DFT results

Crystal & Symmetry & System & Functional & net magnetic moment μ [μB/atom] \\
\hline
Ba$_5$V$_5$O$_{14}$ & P-3m1 & biaxially strained by +1% in the (0001) plane & r²SCAN & 0.29 \\
VHf$_2$SSe$_5$ & Cm & - & LDA & 0.12 \\
Fe3Cu4 & R3 & on the lattice of Fe3Ni4 & PBEsol & 0.96 \\
CoF2 & Pa-3 & spins parallel & r²SCAN & 1.00 \\